{"compound": "orthorhombic perovskite O₃ScV", "method": "the filling of voids (a learned potential's choice of filling)", "number of Li atoms inserted per formula unit": 0.5}